DFT results

Calculations on a neutral O interstitial in KI (Fm-3m) (32-atom cell, K-rich) with GGA-PBEsol yield a defect formation energy of 0.41 eV.